Simulation summary

crystal & symmetry & method & result \\
\hline
SrAl$_{2}$Sb$_{2}$O$_{7}$ & R32 & the RPA on formation and cohesion (on r2SCAN's orbitals) & cohesive energy in the random-phase approximation 5.12 eV atom⁻¹; E$_{f}$ (RPA) -2.57 eV atom⁻¹ \\
LiB$_{2}$C$_{5}$N & Imm2 & the RPA on formation and cohesion (on r2SCAN's orbitals) & cohesive energy in the random-phase approximation 6.25 eV atom⁻¹; E$_{f}$ (RPA) -0.38 eV atom⁻¹ \\
Zr2(CN2)N2 & P-3m1 & the RPA on formation and cohesion (on r2SCAN's orbitals) & cohesive energy in the random-phase approximation 6.54 eV atom⁻¹ \\
Rh7IrAl8 & Pm-3m & the RPA on formation and cohesion (on r2SCAN's orbitals) & cohesive energy in the random-phase approximation 5.63 eV atom⁻¹; E$_{f}$ (RPA) -1.10 eV atom⁻¹ \\